DFT results

We ran r²SCAN on Br on the Cl site in Rb$_{2}$MnHgCl$_{6}$ (I4/mmm, #139) (1-in-18 replacement) (remark: not the ground state) and found that its total spin moment m$_{s}$ of the cell is 15 μ_B and its largest local magnetic moment (spin contribution) is 4.496 μ_B.